Simulation summary

| Compound | Symmetry | Case | Theory | Result |
|---|---|---|---|---|
| CHfZr | Imma, no. 74 | (001) surface | PBEsol | surface energy 2.0 J/m2 |
| InSn₄Te₅ | R-3m, no. 166 | - | r2SCAN | volume 32 Å³/atom |